[r²SCAN+rVV10 with HSE06 band edges] monoclinic bismuth telluride Bi2Te3 (C2/m, monoclinic), antimony on the tellurium site, lattice site 4i, frac. coords [0.43, 0, 0.14]: (+/0) charge transition level above the VBM = 0.54 eV, donor ionization energy (+/0) = 0.00 eV
[hybrid DFT (HSE06)] alpha-quartz O2Si (P3_221, trigonal), carbon on the silicon site paired with a copper interstitial defect (remark: C_Si–Cu_i can rearrange into a lower defect): (2+/+) charge transition level above the VBM = 1.86 eV, (2+/+) charge transition level below the CBM = 5.92 eV, (+/0) charge transition level above the VBM = 4.93 eV, donor ionization energy (+/0) = 2.85 eV
[DD-RSH-CAM] Cd4TeSe3 (Pmm2), Se vacancy, site 2g at 0 0.26 0.78 (remark: further charges may be stable): (2+/0) charge transition level above the VBM = 1.22 eV, (2+/0) charge transition level below the CBM = 0.48 eV
[hybrid DFT (HSE06)] Y3AlO6 (Cmc21), interstitial O (remark: further charges may be stable): (2+/0) charge transition level above the VBM = 0.75 eV, (2+/0) charge transition level below the CBM = 5.33 eV, (0/2-) charge transition level above the VBM = 2.48 eV, (0/2-) charge transition level below the CBM = 3.60 eV
[DD-RSH-CAM] tetragonal Li3NaO4Si (I4_1/a, tetragonal), missing sodium atom (remark: further charges may be stable): acceptor ionization energy (0/-) = 2.47 eV, (0/-) charge transition level below the CBM = 6.76 eV
[DD-RSH-CAM] tetragonal BaFPZn (P4/nmm, tetragonal), missing phosphorus atom (remark: further charges may be stable): (3+/2+) charge transition level above the VBM = 0.12 eV, (3+/2+) charge transition level below the CBM = 1.63 eV, (2+/+) charge transition level above the VBM = 0.29 eV, (2+/+) charge transition level below the CBM = 1.45 eV, (+/0) charge transition level above the VBM = 1.73 eV, donor ionization energy (+/0) = 0.01 eV
[r²SCAN+rVV10 with HSE06 band edges] hexagonal hafnium sulfide HfS2 (P6_3/mmc, hexagonal), chlorine on the sulfur site: (+/0) charge transition level above the VBM = 1.85 eV, donor ionization energy (+/0) = 0.03 eV
[hybrid DFT (HSE06)] CdSiAsP (Cc), P vacancy (remark: further charges may be stable): (3+/+) charge transition level above the VBM = 0.20 eV, (3+/+) charge transition level below the CBM = 1.62 eV, (+/0) charge transition level above the VBM = 0.60 eV, donor ionization energy (+/0) = 1.22 eV, acceptor ionization energy (0/-) = 0.61 eV, (0/-) charge transition level below the CBM = 1.21 eV